Calculated properties

At the GGA-PBEsol level, the (110) surface of Ti3Co2Cu (space group P4/mmm) (8.3 Å film) shows a work function of 4.04 eV.
According to HSE06 hybrid DFT, the (101) surface of TiAu4 (space group I4/m) (10.1 Å film) has a work function of 5.01 eV.
According to GGA-PBEsol, MoPt3Pd3 (0001) (space group P63/m, hexagonal) (9.0 Å film) has a work function of 5.31 eV.
At the r2SCAN+rVV10 level, TiNb2Cu (110) (space group P4mm, tetragonal) (4.6 Å film) shows a work function of 4.38 eV.
At the HSE06 hybrid DFT level, the (110) surface of Sc6As2S (space group C2/m) (14.1 Å film) shows a work function of 3.41 eV.
At the GGA-PBEsol level, WCoPt2 (100) (space group I4/mmm, tetragonal) (7.5 Å film) shows a work function of 5.33 eV.
According to r2SCAN+SOC, VMo4 (010) (space group C2/m, monoclinic) (8.7 Å film) has a work function of 4.57 eV.
According to GGA-PBEsol, Zr2MoCu (110) (space group P4/mmm, tetragonal) (7.1 Å film) has a work function of 4.27 eV.
According to r2SCAN meta-GGA, Au4Ag5In (100) (space group C2/m, monoclinic) (21.7 Å film) (remark: doubtful: the k-mesh, or the interpolation on it, may be too coarse) has a work function of 4.40 eV.
At the r2SCAN+SOC level, BaRhIrSn2 (100) (space group P4/nmm, tetragonal) (4.6 Å film) shows a work function of 3.34 eV.
According to GGA-PBEsol, the (111) surface of Fr2TaCl6 (space group Fm-3m) (6.0 Å film) has a work function of 3.18 eV.
According to HSE06 hybrid DFT, HfNbWC3 (11-20) (space group P3m1, trigonal) (6.3 Å film) has a work function of 3.75 eV.
At the vdW-DF3-opt1 level, CaRu4Ge6 (100) (space group I-42m, tetragonal) (9.7 Å film) shows a work function of 4.31 eV.
At the GGA-PBEsol level, Au8InSn2 (100) (space group C2/m, monoclinic) (14.7 Å film) shows a work function of 4.52 eV.
At the SOGGA level, La3NiCu3 (001) (space group C2/m, monoclinic) (14.5 Å film) shows a work function of 2.95 eV.
At the HSE06 hybrid DFT level, BaLa4 (101) (space group I4/mmm, tetragonal) (3.7 Å film) shows a work function of 2.76 eV.